DFT results

* tetragonal Mo3MnAl2 in P4mm: revTPSS average DOS within approximately ±0.4 eV of the Fermi level 0.680 states/eV per atom
* triclinic SnSi2S2O4 in P1: PBEsol mean atomic volume 17.9 Å^3/atom
* orthorhombic TiCr2Si6 in C222, (001) slab, 12.7 Å film: PBE (remark: doubtful) mean NN distance 2.459 Å, slab thickness between the outermost nuclei 10.84 Å, minimum atomic pair distance r_min 2.363 Å
* trigonal ZrPtSSe3 in P3m1, neutral vacancy on the Zr sublattice, 24-atom cell: rev-vdW-DF2 average DOS within approximately ±0.4 eV of the Fermi level 0.438 states/eV per atom
* Co4Pt3Cu5 in Pmm2: PET-OMat-S (machine-learned potential) Hill-averaged shear modulus G_H 56.79 GPa, E_VRH 153.8 GPa, largest normal-mode wavenumber at the simulation cell's Brillouin-zone center 253.2 1/cm, ν_H 0.354, isotropic aggregate V_P 4.505 km/s, polycrystalline shear wave velocity 2.142 km/s
* hexagonal ZrTi3 in P63/mmc: rev-vdW-DF2 (remark: doubtful: it includes the strain energy of another functional's geometry) enthalpy of formation 0.03 eV atom⁻¹
* LuIn3 in Pm-3m, (111) surface, 10.4 Å film: SCAN (remark: doubtful) average DOS within approximately ±0.2 eV of the Fermi level 0.442 states/eV per atom
* rhombohedral Bi2S3 in R-3m, isolated sheet, 1 layer: r2SCAN+rVV10 energy of cleavage 0.27 J/m2
* AlIn5Te3Se3, sheet: LAK (remark: doubtful: it includes the strain energy of another functional's geometry) enthalpy of formation -0.58 eV atom⁻¹
* orthorhombic MgSiN2 in Pna21, (010) slab, 9.7 Å film: PBE+D3(BJ) ionization energy 5.62 eV
* iridarsenite (IrAs2) in P21/c: PBEsol minimum atomic pair distance r_min 2.425 Å
* Ba3SnO5 in I4/mcm: PBEsol average electron effective mass 0.42 m_e
* rhombohedral SnCSi6 in R3m: PBE unit-cell parameter a 7.522 Å, length of lattice vector c 9.338 Å
* monoclinic Ca2HfSnO6 in P21/c: LDA mean atomic volume 12.1 Å^3/atom
* orthorhombic Mg2ZnS3 in Immm, Cu substitutional on Zn, 1 in 5: MACE-MPA-0 (machine-learned potential) substitution energy E_sub 1.30 eV
* WMoSi4 in P4/mmm, (110) surface, 4.5 Å film: optB88-vdW vacuum work function 4.67 eV
* B2 ScRu in Pm-3m, (110) slab, 11.3 Å film: PBE mean NN distance 2.739 Å, slab thickness between the outermost nuclei 8.998 Å, minimum atomic pair distance r_min 2.725 Å
* orthorhombic TiMoCu2 in Pmn21, (100) slab, 4.4 Å film: PBE E_surf 1.58 J/m2
* orthorhombic FeCoPd2 in Pmmm, (110) slab, 8.8 Å film: PBE average DOS within approximately ±0.2 eV of the Fermi level 0.940 states/eV per atom, spin polarization near the Fermi level -72.06 %, maximum spin magnetic moment on a single atom 3.086 μB
* NbWSe2Te2 in P-6m2: PBE+D3(BJ) (remark: doubtful) average DOS within approximately ±0.4 eV of the Fermi level 0.512 states/eV per atom
* rock-salt InN, (001) slab, 9.3 Å film: PBEsol mean NN distance 2.305 Å, slab thickness between the outermost nuclei 6.949 Å, minimum atomic pair distance r_min 2.302 Å
* Bi3AsSe6 in Cm: PBE+D3(BJ) unit-cell parameter a 18.95 Å, lattice parameter b 4.048 Å, length of lattice vector c 7.053 Å, volumetric mass density 7.271 g/cm3, mean NN distance 2.790 Å, angle β between the conventional lattice vectors a and c 97.02 deg
* cubic Ir3Al in Pm-3m, neutral Al-on-Ir antisite defect, 32-atom cell, Ir-rich: PBEsol energy of formation 0.30 eV
* monoclinic AgAl6 in C2/m: PBE average DOS within approximately ±0.4 eV of the Fermi level 0.391 states/eV per atom